Computed values

Calculations on N on S's site in GeS (P213) with the study of a defect in HSE06 (with r²SCAN+rVV10's lattice and size correction) yield a defect acceptor ionization energy EA − EV calculated with HSE06 of 0.31 eV and a distance of the deepest charge transition level from the closer band edge, calculated with HSE06 of 0.31 eV.

With the study of a defect in HSE06 (with r²SCAN+rVV10's lattice and size correction), we obtain for a Tc-on-Mo substitution (TcMo) in α-hafnium molybdate a defect acceptor ionization energy EA − EV calculated with HSE06 of 4.15 eV, a distance of the deepest charge transition level from the closer band edge, calculated with HSE06 of 1.71 eV and a HSE06 dopant donor ionization energy EC − ED of 1.71 eV.

Calculations on a N-on-O substitution (NO) in rhombohedral AlGaCu2O4 (No. 166) with the study of a defect in HSE06 (with r²SCAN's lattice and size correction) yield a defect acceptor ionization energy EA − EV calculated with HSE06 of 0.55 eV and a distance of the deepest charge transition level from the closer band edge, calculated with HSE06 of 0.55 eV.

With the study of a defect in HSE06 (with r²SCAN's lattice and size correction), we obtain for a Ga-on-Mg substitution (GaMg) in rhombohedral ReScMgN4 (No. 146) a defect acceptor ionization energy EA − EV calculated with HSE06 of 3.21 eV, a distance of the deepest charge transition level from the closer band edge, calculated with HSE06 of 0.64 eV and a HSE06 gallium donor ionization energy of 0.64 eV.